Computed values

r2SCAN meta-GGA gives an O atom (bonded to 2 Ga and 1 Zn; 3.90 Å from the defect) at interstitial H (charge -1; as H on metal; nearest metals Zn at 1.8 Å, In at 2.0 Å, Ga at 2.8 Å, Ga at 3.1 Å and In at 3.2 Å) in amorphous InGaZnO4 (remark: such values missed their lab check; a learned potential made the glass; usually not the lowest form at this charge) a quadrupole coupling C_Q of ¹⁷O of 5.96 MHz and a field-gradient asymmetry η of 0.56.